quaternary Heusler VFeCoAl (F-43m); DFT-r2SCAN; optical absorption per unit volume of a small spherical particle in water between 400 and 700 nm 8.0 μm²/μm³; optical absorption per unit volume of a small spherical particle in water between 700 and 1350 nm 3.3 μm²/μm³
Ga2In7Sr3 (Cmmm); DFT-r2SCAN; optical absorption per unit volume of a small spherical particle in water between 400 and 700 nm 15 μm²/μm³; optical absorption per unit volume of a small spherical particle in water between 700 and 1350 nm 5.2 μm²/μm³